1. Sn₂Ge₄Te₇ in R-3m, rhombohedral: r2SCAN+rVV10 (remark: metallic, and in good metals electrons carry most of the heat) minimum lattice thermal conductivity κ_min 0.34 W m⁻¹ K⁻¹